monoclinic Li3V5O8 (C2/m, no. 12)
functional: r²SCAN+U
nearest neighbours (V–O): 2.03 Å
nearest neighbours (Li–O): 2.13 Å